Computed values

According to DFT-PBEsol, ordered Hf₀.₅Ti₀.₅Nb₄ (space group Cmmm, no. 65) (+1.5% biaxial strain in the (010) plane) has a V/N of 17.9 Å³ per atom.

According to PET-MAD-S 1.6 (machine-learned potential), intermetallic InAgZn (space group P-6m2, no. 187) has a V/N of 18.8 Å³ per atom.

At the HISS level, ordered CdS₀.₇₅Se₀.₂₅ (space group I4/mmm, no. 139) shows a V/N of 20.7 Å³ per atom.

At the rVV10 level, Ga₂NP (space group Cm, no. 8) shows a V/N of 16.4 Å³ per atom.